Calculated properties

SiC (P63mc), slip by 1/3[1-100] on the (0001) plane, 6H glide set, free electron density ne = 2×10²⁰ /cm³ / LDA on r2SCAN geometries (remark: not checked against measurements) / unstable SFE with out-of-plane relaxation only 3052 mJ/m² / generalized stacking fault energy (GSFE) at the end of the slip path, relaxed only normal to the fault plane -8.7 mJ/m²